Computed values

Within r2SCAN, Na3TaS4 (space group I-43m) is found to have a net magnetic moment μ of 0.00 μB/atom.
MnCrS2 (space group C2/m) was studied in r2SCAN+rVV10, where its net magnetic moment μ equals 0.00 μB/atom.
Within HSEsol, rhombohedral ordered KBr0.5Cl0.5 (space group R-3m) is found to have a net magnetic moment μ of 0.00 μB/atom.
tetragonal SrBe2P2 (space group I4/mmm) was studied in LAK, where its net magnetic moment μ equals 0.00 μB/atom.
trigonal CoMnSe2 (space group P-3m1) was studied in r2SCAN+rVV10, where its net magnetic moment μ equals 0.50 μB/atom.
monoclinic KEuGeS4 (space group P2_1) was studied in r2SCAN+rVV10 (remark: the magnetic order is undecided), where its net magnetic moment μ equals 0.86 μB/atom.
LiScP2Se6 (space group P-31c) was studied in HSEsol, where its net magnetic moment μ equals 0.00 μB/atom.
post-perovskite NaNiF3 was studied in PBE, where its net magnetic moment μ equals 0.00 μB/atom. In experiments on NaNiF3 (phase not stated), the saturation moment per atom is 0.0118 μB (in a saturating field, 77 K, weak ferromagnetic moment of canted antiferromagnet).
tetragonal AlBAs2 (space group I-42d) was studied in HSE06, where its net magnetic moment μ equals 0.00 μB/atom.
Within r2SCAN, Rb2IrTe2 (space group Immm) (remark: the magnetic order is undecided) is found to have a net magnetic moment μ of 0.18 μB/atom.
Li2Cu2In (space group P41212) was studied in r2SCAN, where its net magnetic moment μ equals 0.00 μB/atom.
cubic Rb3NbTe4 (space group I-43m) was studied in r2SCAN+rVV10, where its net magnetic moment μ equals 0.00 μB/atom.
trigonal WSeS (space group P-3m1) was studied in r2SCAN+rVV10, where its net magnetic moment μ equals 0.00 μB/atom.
Within r2SCAN, MgBe2P2 (space group P-3m1) is found to have a net magnetic moment μ of 0.00 μB/atom.
Within PBE, rhombohedral Zr2Cu8Be9 (space group R-3m) is found to have a net magnetic moment μ of 0.00 μB/atom.
Within r2SCAN+rVV10, triclinic AuTaF8 (space group P-1) is found to have a net magnetic moment μ of 0.00 μB/atom.